transition-state theory on optB88-vdW//r2SCAN+rVV10 run on clean copper (111) surface, bis(ethylcyclopentadienyl)ruthenium adsorbed on a full inhibitor layer of butylphosphonic acid (bound by BuPO3H2 → PC4H10O3* + ½ H2; 5.4 per nm²), less one molecule per cell,, 1.48 nm² cell (remark: not checked against measurements; the reference layer relaxed to a lower form; with estimated vibrations) finished: log10[k_des,mol (s⁻¹)] at 150 °C = 10.7, log10[k_des,mol (s⁻¹)] at 250 °C = 12.2
transition-state theory on rev-vdW-DF2//r2SCAN+rVV10 run on clean tungsten (110) surface, reaction [C3H4F3S]* + MoCl5 → Cl* + [C3H4F3S]MoCl4 at a full inhibitor layer of CF3C2H4SH (bound by CF3C2H4SH → C3H4SF3* + ½ H2; 6.1 per nm²), 1.48 nm² cell, gas at 10 Pa (remark: not checked against measurements; from a constrained structure, not a true saddle; the final products' energy is unknown; the top may be a constrained point on the way into the layer; with estimated vibrations) finished: log10(r_net / s⁻¹) per site at 250 °C, competing reactions neglected = -58.0, log10(r_net / s⁻¹) per site at 400 °C, competing reactions neglected = -45.4, log10(r_net / s⁻¹) per site at 550 °C, competing reactions neglected = -37.3
transition-state theory on r2SCAN+rVV10 run on amorphous HfO2 with 6.7 OH per nm², reaction O-H* + ZrCl4 → O-ZrCl3* + HCl at a full inhibitor layer of (dimethylamino)trimethylsilane (bound by SiMe3(NMe2) + H* → SiC3H9* + C2H7N; 2.5 per nm²), less one molecule per cell,, 1.19 nm² cell, gas at 10 Pa (remark: not checked against measurements; one patch of a glass that a learned potential made; with estimated vibrations) finished: log10(r_net / s⁻¹) per site at 150 °C, competing reactions neglected = 2.7, log10(r_net / s⁻¹) per site at 250 °C, competing reactions neglected = 4.1, log10(r_net / s⁻¹) per site at 350 °C, competing reactions neglected = 4.1
transition-state theory on r2SCAN+rVV10 run on TiN(100) (clean surface), reaction C4H10N* → C4H8 + NH2* at a full inhibitor layer of butylamine (bound by BuNH2 → C4H10N* + ½ H2; 5.6 per nm²), 1.78 nm² cell (remark: this method missed its lab check on layers' densities and losses; with estimated vibrations) finished: log10(r_net / s⁻¹) per site at 150 °C, competing reactions neglected = -16.2, log10(r_net / s⁻¹) per site at 250 °C, competing reactions neglected = -10.7, log10(r_net / s⁻¹) per site at 350 °C, competing reactions neglected = -6.9, log10(r_net / s⁻¹) per site at 450 °C, competing reactions neglected = -4.2
r2SCAN+rVV10 run on clean ruthenium (0001) surface, reaction Co(CO)3(NO) → Co(CO)3* + NO*, 1.01 nm² cell (remark: the saddle may be that of another motion) finished: dTS(Co–N) of the bond cleaved in the reaction = 2.82 Å, lower bound on the imaginary frequency along the reaction coordinate at the transition state = 77 1/cm
HSE06-D3(BJ)//r2SCAN+rVV10 run on methylated amorphous SiO2 (a model of SiOCH), with 2.8 Si-CH3 and 1.4 OH per nm², carrying the product of Mo(CO)6 → Mo(CO)5* + CO, reaction Mo(CO)5* + H2 → Mo(CO)4(H2)* + CO, 1.45 nm² cell (remark: not checked against measurements; one patch of a glass that a learned potential made; the ligand could probably leave far faster unaided; the slab may have a lower form) finished: ETS − EIS, with the adsorbed state as initial state (IS) = 1.36 eV, apparent barrier (transition state vs. separated reactants) = 1.24 eV
transition-state theory on rev-vdW-DF2//r2SCAN+rVV10 run on clean rhodium (111) surface, tricarbonyl(trimethylenemethane)ruthenium adsorbed, 0.99 nm² cell (remark: this method missed its lab check on desorption; its electronic state is in doubt; r2SCAN+rVV10's magnetism here may be an artefact) finished: Arrhenius parameter Ea of molecular desorption at 250 °C = 2.77 eV, log10[k_des,mol (s⁻¹)] at 150 °C = -13.7, log10[k_des,mol (s⁻¹)] at 250 °C = -7.4, log10[k_des,mol (s⁻¹)] at 350 °C = -3.1, log10[k_des,mol (s⁻¹)] at 450 °C = 0.0
HSE06-D3(BJ)//r2SCAN+rVV10 run on hydroxylated monoclinic ZrO2(-111), with 4.5 bridging OH per nm², reaction O-H* + Ru(C6H6)(chd) → O-Ru(chd)(C6H6·H)* (Ru(C6H6)(chd) = (benzene)(1,3-cyclohexadiene)ruthenium), 1.33 nm² cell (remark: not checked against measurements) finished: ΔE, separated reactants → adsorbed products, annealed surface = 0.18 eV